First-principles data

a vacuum-separated Hf0.5Zr0.5O2 (110) slab containing 8 cation planes and constructed from the non-centrosymmetric orthorhombic structure (space group Pca2_1) (polar axis: c, cation order: alternating Hf/Zr planes, biaxial strain: -3%, adsorbates: none) was studied in LDA on r2SCAN+rVV10 geometries (remark: not checked against measurements), where its energy of the corresponding bulk at the same strain with respect to unstrained monoclinic (P21/c) bulk equals 81.2 meV per cation.
a freestanding HfO2 thin film with (111) orientation and 5 cation layers derived from the R3 bulk structure (indexed on a 5.1 × 5.1 × 5.1 Å cell, at -1.5% biaxial strain, bare, faces named by its polarization as cut) was studied in r2SCAN+rVV10 (remark: not checked against measurements), where its energy of the corresponding bulk at the same strain with respect to unstrained monoclinic (P21/c) bulk equals 207.9 meV per cation.
a free-standing (110) film of 8 cation layers cut from polar orthorhombic (Pca21) ZrO2 (polar axis c, at -3% biaxial strain, bare) was studied in one-shot HSE06 on r2SCAN+rVV10 orbitals and geometries (remark: not checked against measurements), where its energy of the corresponding bulk at the same strain with respect to unstrained monoclinic (P21/c) bulk equals 143.7 meV per cation.